DFT results

crystal & symmetry & system & theory & remark & result \\
\hline
ZnPbF₆ & R3̄ & +1% axial strain in the [11̄00] direction & MACE-MPA-0 (machine-learned potential) & - & lowest q = 0 optical phonon frequency ν_opt (minus sign if imaginary) 100.3 cm-1 \\
Zr2TiAg & P4/mmm & - & HSE & - & bulk modulus B 105 GPa \\
Cu₂InGaSe₂Te₂ & C2 & (001)-plane biaxial strain: +1.5% & r²SCAN & - & lowest q = 0 optical phonon frequency ν_opt (minus sign if imaginary) 55.15 cm-1 \\
Ti2HfCN2 & I4/mmm & - & PET-OMAD-S (machine-learned potential) & - & isotropic shear modulus μ (Hill approximation) 167.3 GPa; Young's modulus (Voigt–Reuss–Hill average) 412.2 GPa; elastic stiffness constant C11 463.3 GPa; elastic stiffness constant C12 182.4 GPa; elastic stiffness constant C13 103.4 GPa; elastic stiffness constant C33 604.6 GPa \\
HfNb₃C₂P₂ & P3m1 & - & GGA-PBEsol & - & elastic stiffness constant C33 410.1 GPa; elastic stiffness constant C44 206.3 GPa; Hill-averaged Poisson ratio 0.231; longitudinal sound velocity vl (polycrystalline) 7.227 km/s; vt (polycrystal) 4.272 km/s; θD from elastic constants 589.9 K \\
MgAl₂GeN₄ & I4̄2m & - & GGA-PBEsol & without LO-TO splitting & top zone-centre optical mode 717 cm-1 \\
HfNbRuN₃ & P312 & - & PBEsol+SOC & - & mean density of states in a window of roughly ±0.4 eV centred on EF 0.555 states/eV per atom \\
Si₃P₄ & P6₃/m & - & r²SCAN & - & lowest q = 0 optical phonon frequency ν_opt (minus sign if imaginary) -146.2 cm-1 \\
CaZnBiH & P3m1 & - & r²SCAN & - & largest normal-mode wavenumber at the simulation cell's Brillouin-zone center 1387 cm-1 \\
NbPdAl & I4mm & - & rMGGAC & - & mean density of states in a window of roughly ±0.2 eV centred on EF 0.336 states/eV per atom; avg. Fermi velocity vF 5.160 10⁵ m/s \\
CaNiCu₄ & P6̄m2 & - & GGA-PBEsol & - & lowest q = 0 optical phonon frequency ν_opt (minus sign if imaginary) 113.6 cm-1; ρph(300 K) in the ab plane 6.659 micro-ohm cm; e-ph resistivity at room temperature (I ∥ c) 6.585 micro-ohm cm; electron-phonon mass enhancement parameter λ 0.142; mean free path le of conduction electrons at room temperature 21.66 nm \\
K₂YTlI₆ & R3 & - & PET-OMAD-S (machine-learned potential) & - & isotropic shear modulus μ (Hill approximation) 3.54 GPa; Young's modulus (Voigt–Reuss–Hill average) 9.63 GPa; elastic stiffness constant C11 19.11 GPa; elastic stiffness constant C12 11.50 GPa; elastic stiffness constant C13 9.72 GPa; elastic stiffness constant C33 10.67 GPa \\
CaLaNi & I4mm & - & HSE & - & theoretical bandgap energy 0.0 eV \\
Li₂Al₂SSe₃ & C2 & - & r²SCAN & - & cell volume per atom 22 Å³/atom \\
AgCuIn₂S₄ & I4̄ & - & MACE-MPA-0 (machine-learned potential) & - & largest normal-mode wavenumber at the simulation cell's Brillouin-zone center 299.0 cm-1 \\
KAlSbH & R3m & (0001)-plane biaxial strain: +2% & M06-2X & - & theoretical bandgap energy 4.1 eV \\